Calculated properties

Q: What does HSE06 hybrid DFT give for the As–Mn complex (As_N–Mn_Ga) in alpha-gallium nitride (charge +2, spin 1, about C3v symmetry, nucleus: Ga with 4 N at 1.93 to 1.95 Å, 5.82 Å from the atom with the most spin, mean of 6 alike) (remark: the isotropic part lacks core polarization)?
A: The ⁶⁹Ga principal hyperfine coupling constant (smallest in magnitude) is 2.01 MHz, the ⁶⁹Ga principal hyperfine coupling constant (second largest in magnitude) is 2.11 MHz and the gallium-69 hyperfine parameter along the principal axis of strongest coupling is 2.31 MHz.

Task: estimate the HSE06 hybrid DFT result for F on O's site next to Ga on Zr's site in monoclinic ZrO2 [P21/c] (charge -1, spin 1/2, on the O site with 3 Zr at a mean 2.09 Å, about C1 symmetry, nucleus: Ga with 3 O at 1.92 to 2.07 Å, part of the defect and with the most spin) (remark: this charge is never the stable one; the isotropic part lacks core polarization).
Answer: ⁶⁹Ga principal hyperfine coupling constant (smallest in magnitude) 7574 MHz, ⁶⁹Ga principal hyperfine coupling constant (second largest in magnitude) 7575 MHz and gallium-69 hyperfine parameter along the principal axis of strongest coupling 7700 MHz

Task: estimate the HSE06 hybrid DFT result for the O–Te complex (O_As–Te_As) in zinc-blende gallium arsenide (charge +1, spin 1/2, about C1 symmetry, nucleus: Ga with 1 O at 1.97 Å, 2 As at 2.44 to 2.48 Å and 1 Te at 2.74 Å, 3.84 Å from the atom with the most spin) (remark: this charge is never the stable one; the isotropic part lacks core polarization).
Answer: ⁶⁹Ga principal hyperfine coupling constant (smallest in magnitude) 118 MHz, ⁶⁹Ga principal hyperfine coupling constant (second largest in magnitude) 119 MHz and gallium-69 hyperfine parameter along the principal axis of strongest coupling 129 MHz

Q: What does HSE06 hybrid DFT give for the Ge–N complex (Ge_Ga–N_O) in β-gallium oxide [C2/m] (charge +1, spin 1/2, on the Ga site with 4 O at a mean 1.84 Å and the O site with 3 Ga at a mean 1.87 Å, about C1 symmetry, nucleus: Ga with 4 O at 1.83 to 1.86 Å, 3.42 Å from the atom with the most spin) (remark: the isotropic part lacks core polarization)?
A: The ⁶⁹Ga principal hyperfine coupling constant (smallest in magnitude) is -6.58 MHz, the ⁶⁹Ga principal hyperfine coupling constant (second largest in magnitude) is -7.70 MHz and the gallium-69 hyperfine parameter along the principal axis of strongest coupling is -7.78 MHz.

Q: What does HSE06 hybrid DFT give for a Ga-on-P antisite (Ga_P) in 3C-gallium phosphide (charge +1, spin 3/2, about Td symmetry, nucleus: Ga with 3 P at 2.34 Å and 1 Ga at 2.54 Å, 2.54 Å from the atom with the most spin, mean of 4 alike) (remark: the ground state is unsure; the isotropic part lacks core polarization)?
A: The ⁶⁹Ga principal hyperfine coupling constant (smallest in magnitude) is 41.2 MHz, the ⁶⁹Ga principal hyperfine coupling constant (second largest in magnitude) is 41.2 MHz and the gallium-69 hyperfine parameter along the principal axis of strongest coupling is 112 MHz.